Calculated properties

[PBEsol] titanium niobium germanide (TiNbGe2) (Cmmm, orthorhombic): transverse speed of sound in a polycrystal = 2.912 km/s, elastic Debye temperature = 384.7 K